Computed values

crystal  theory  remark  valence offset (film less substrate) [eV]  conduction offset (film less substrate) [eV]  lab value
BiOF(001) covered by AlSb(110)  r2SCAN+rVV10 with HSE06 band edges  -  3.68  1.03  -
MgTi2O5(001) covered by InGaAs2(100) [zincblende (110)]  r2SCAN+rVV10 with HSE06 band edges  -  2.80  -1.09  -
trigonal SiO2(01-11) covered by Sr3SiO(010), lattice match 2  r2SCAN+rVV10 with HSE06 band edges  -  6.15  -1.03  -
I4/mmm Ba2ZrO4(001) on I-42d CdSnAs2(110), fit 2  r2SCAN+rVV10 with HSE06 band edges  -  -1.59  2.83  -
Ba2ZnBi2(010) covered by LiCl(100)  r2SCAN+rVV10 with HSE06 band edges  -  -5.73  2.14  -
BaSnO3(110) covered by AgAlS2(101), lattice match 2  r2SCAN+rVV10 with HSE06 band edges  -  2.15  2.76  -
InSe(0001) [P-6m2] covered by GdTaO4(010)  r2SCAN+rVV10 with HSE06 band edges  4f levels left out  -2.61  1.89  -
Sc2O3(100) covered by Pb3O4(100)  r2SCAN+rVV10 with HSE06 band edges  -  0.759  -3.18  -
rhombohedral Al2O3(0001) covered by CsBr(110)  r2SCAN+rVV10 with HSE06 band edges  -  1.09  -1.54  -
AgInTe2(001) covered by Sr4As2O(101)  r2SCAN+rVV10 with HSE06 band edges  -  -0.422  0.530  -
SiO2(100) [I-42d] covered by Cu2SiS3(010)  r2SCAN+rVV10 with HSE06 band edges  -  4.53  -0.789  -
Fm-3m CaO(100) on F-43m ZnSe(110)  r2SCAN+rVV10 with HSE06 band edges  -  -0.485  2.49  -
Fm-3m RbI(100) on P42/mnm SnO2(110)  r2SCAN+rVV10 with HSE06 band edges  -  1.37  3.13  -
P63/mmc MoSe2(0001) on P4/nmm LaOF(001)  r2SCAN+rVV10 with HSE06 band edges  -  1.59  -3.40  -
Si(100) covered by Ta2O5(110)  r2SCAN+rVV10 with HSE06 band edges  -  -3.24  0.335  the interface of Si with Ta2O5: valence band offset 3.25 eV (Si's edge is the higher, film, XPS), conduction band offset 0.77 eV (Ta2O5's edge is the higher)
P-3m1 CaCd2P2(10-11) on Pmn21 Cu3PSe4(010)  r2SCAN+rVV10 with HSE06 band edges  -  0.424  0.971  -
ZnTe(110) covered by CaMg2As2(10-11)  r2SCAN+rVV10 with HSE06 band edges  -  0.441  0.249  -
cubic CdSe(110) covered by Rb2TeCl6(110)  r2SCAN+rVV10 with HSE06 band edges  -  -1.52  0.169  -
CaCd2P2(10-11) covered by AlAs(110)  r2SCAN+rVV10 with HSE06 band edges  -  -0.502  -0.140  -
cubic SrZrO3(110) covered by CaZrO3(001)  r2SCAN+rVV10 with HSE06 band edges  -  -0.226  0.558  -
t-HfO2(001) covered by ZnGa2O4(100)  r2SCAN+rVV10 with HSE06 band edges  -  -0.179  -2.06  -
InGaAs2(112) [zincblende (110)] covered by WS2(0001)  r2SCAN+rVV10 with HSE06 band edges  -  -0.411  0.534  -
BeSe(110) covered by BaF2(110)  r2SCAN+rVV10 with HSE06 band edges  -  -4.04  1.45  -
P2/c MgWO4(010) on Fd-3m Ge(111)  r2SCAN+rVV10 with HSE06 band edges  -  -4.13  0.0103  -
hexagonal MoTe2(0001) covered by CdCN2(11-20)  r2SCAN+rVV10 with HSE06 band edges  -  -0.171  2.22  -
Fd-3m Si(111) on R-3m Bi2Te3(0001)  r2SCAN+rVV10 with HSE06 band edges  -  0.370  1.22  -
tetragonal BaTiO3(110) covered by CaMg2Bi2(0001), lattice match 3  r2SCAN+rVV10 with HSE06 band edges  -  3.91  1.20  -
La2TiO5(100) covered by CuInS2(110), lattice match 2  r2SCAN+rVV10 with HSE06 band edges  -  2.22  -1.68  -
GaGeTe(0001) covered by rhombohedral LaAlO3(0001)  r2SCAN+rVV10 with HSE06 band edges  -  -2.57  1.87  -
InP(110) covered by CuInS2(101)  r2SCAN+rVV10 with HSE06 band edges  -  0.144  -0.0500  -
OsAs2(101) covered by Te2SO7(010)  r2SCAN+rVV10 with HSE06 band edges  -  -4.02  -0.451  -
SnO2(100) covered by MgI2(0001), lattice match 2  r2SCAN+rVV10 with HSE06 band edges  -  2.32  3.61  -